First-principles data

trigonal Mo₂N₄NbRu [P3m1] was studied in SOGGA, where its mean density of states in a window of roughly ±0.2 eV centred on EF equals 0.533 states/eV per atom.